Calculated properties

Within r2SCAN meta-GGA, B at the N position (B$_{N}$) in Al$_7$N$_8$Sc (space group Cm, #8) (ordered alloy, Wyckoff position 2a, coordinated by 4 Al at an average distance of 1.94 Å) is found to have a nearest-neighbour B–N distance, charge state +6 of 1.46 Å, an off-center distance of the B dopant, charge state +6 of 2.29 Å, a nearest-neighbour B–N distance, charge state +5 of 1.47 Å, an off-center distance of the B dopant, charge state +5 of 2.27 Å and an off-center distance of the B dopant, charge state +4 of 2.20 Å.